Computed values

formula, symmetry, system, theory, remark, result
Sc₃HfPd₄(112̄0) surface, No. 166, 11.6 Å thick, mTASK, -, density of states within about 0.2 eV of the Fermi energy 0.606 states/eV per atom
Ir₂MnTe₆(010) surface, No. 12, 7.9 Å thick, DFT-r2SCAN, -, density of states within about 0.2 eV of the Fermi energy 0.447 states/eV per atom; degree of spin polarisation around EF 21.16 %; highest spin magnetic moment among all atomic sites 4.187 μ_B
Ti₃Se₂, No. 139, "tellurium-on-selenium substitution, substituted fraction x = 1/10", r2SCAN+D3(BJ), -, ΔE_sub 1.19 eV
YIr₂P₂, -, "(100)-oriented slab, approximately 8 Å thick, indexed in the unit cell of the ordered structure", HISS, -, density of states within about 0.2 eV of the Fermi energy 0.209 states/eV per atom
Mg3IrZn8, Cm, "neutral C interstitial, 36-atom cell", TM, -, density of states within about 0.4 eV of the Fermi energy 0.248 states/eV per atom
BaIr₂Sn₂(100) surface, No. 139, 6.7 Å thick, optB88-vdW, -, density of states within about 0.2 eV of the Fermi energy 0.563 states/eV per atom
ScAgZrS₄, No. 74, -, DFT-HSE06, -, calculated largest Eg near the Fermi energy 1.417 eV; calculated energy gap between occupied and unoccupied states 1.417 eV
Pb₃CdS₄, No. 44, -, SG4, doubtful, electron effective mass m* 0.20 mₑ
double perovskite La₂ZnIrO₆(010) surface, -, 8.6 Å thick, DFT-r2SCAN, -, VBM depth below vacuum 4.66 eV
ordered MgSnP₁.₅As₀.₅, No. 5, "germanium-on-phosphorus substitution (site 1 of 2), substituted fraction x = 1/12", DFT-r2SCAN, -, net μ_spin per cell 1 μ_B; highest spin magnetic moment among all atomic sites 0.334 μ_B
Mg₄In₄Sn(001) surface, No. 139, 4.4 Å thick, HSEsol, -, density of states within about 0.2 eV of the Fermi energy 0.443 states/eV per atom
CaAu₂Si₂, No. 139, "neutral gold monovacancy, simulation box of 25 atoms", DFT-PBEsol, -, density of states within about 0.4 eV of the Fermi energy 0.322 states/eV per atom
Ca₄MgAu, No. 216, "copper-on-magnesium substitution, substituted fraction x = 1/4", DFT-r2SCAN, -, density of states within about 0.4 eV of the Fermi energy 0.850 states/eV per atom
ordered LaCuAs₀.₅P₀.₅, No. 12, -, PET-OMat-S (machine-learned potential), -, volume per atom 20.8 Å^3/atom
SrIn₅, No. 191, "neutral strontium-on-indium antisite defect (14-fold site), 36-atom supercell, Sr-rich conditions", DFT-PBEsol, doubtful, formation energy E_f -1.39 eV
Al8C3N4, R-3m, "B substituting for C (6-fold site), 1 in 9", DFT-PBEsol, -, ΔE_sub -0.43 eV
Tl2O, R-3m, "sheet, 2 layers", r2SCAN+rVV10, -, CBM depth below vacuum 3.80 eV
PdAg₈, No. 139, -, DFT-PBEsol, -, enthalpy of formation -0.03 eV/atom
Ba2LuSbO6, Fm-3m, "neutral Sb-on-Lu antisite, 40-atom cell, from the pure elements", MACE-MPA-0 (machine-learned potential), -, formation energy E_f 7.11 eV
LaPdGa5, P4/mmm, "neutral C interstitial, 28-atom cell, from the pure elements", PET-OMAD-S (machine-learned potential), -, formation energy E_f 1.30 eV
Sr₃PdAl₃Ge₂, No. 189, -, DFT-PBEsol, -, ΘD (elastic) 324.3 K
Ta3Nb4N7, Amm2, "O substituting for N (site 1 of 7), 14.3% O", MVS, -, density of states within about 0.4 eV of the Fermi energy 0.195 states/eV per atom
PtNi2, Cmcm, "(001) surface, 9.2 Å film", DFT-PBEsol, -, density of states within about 0.2 eV of the Fermi energy 1.651 states/eV per atom; degree of spin polarisation around EF -61.14 %; highest spin magnetic moment among all atomic sites 0.781 μ_B
ordered Cd₀.₂₅Hg₀.₅Zn₀.₂₅Te, No. 115, -, HISS+SOC, -, calculated largest Eg near the Fermi energy 0.755 eV; calculated energy gap between occupied and unoccupied states 0.755 eV
CdO, -, "(101̄0)-oriented slab, approx. thickness 13 Å, S instead of the outermost O", TASK, -, VBM depth below vacuum 5.56 eV
ordered In₀.₂₅Ga₀.₃₇₅Al₀.₃₇₅N, No. 160, "carbon-on-nitrogen substitution (site 1 of 8), dopant: C, 12.5%", DFT-HSE06, -, calculated energy gap between occupied and unoccupied states 0.000 eV
PtCu₂Al₂, No. 156, "neutral platinum monovacancy, 30-atom host supercell, chemical potentials taken from the elemental phases", r2SCAN-L, doubtful: it includes the strain energy of another functional's geometry, formation energy E_f 2.83 eV
CaMnRuGe2, I-4m2, "(100) surface, 8.0 Å film", DFT-HSE06, doubtful: it includes the strain energy of another functional's geometry, E_surf 1.41 J/m²
Ag2CdGeSe3Te, Cm, "(010) surface, 8.4 Å film", DFT (LDA), -, calculated smallest direct gap 0.989 eV
GeSi₅, No. 187, "gallium-on-silicon substitution (site 2 of 5), substituted fraction x = 1/40", DFT-HSE06, doubtful: it includes the strain energy of another functional's geometry, ΔE_sub 0.54 eV
GaAl₅N₃P₃, No. 156, "germanium-on-phosphorus substitution (next to 4 Al), substituted fraction x = 1/12", SOGGA11, doubtful, ΔE_sub 1.91 eV
K₃CrO₈, No. 121, "cesium-on-potassium substitution (12-fold site), substituted fraction x = 1/6", DFT-HSE06, -, calculated largest Eg near the Fermi energy 3.887 eV; calculated energy gap between occupied and unoccupied states 3.887 eV; net μ_spin per cell 2 μ_B; highest spin magnetic moment among all atomic sites 1.229 μ_B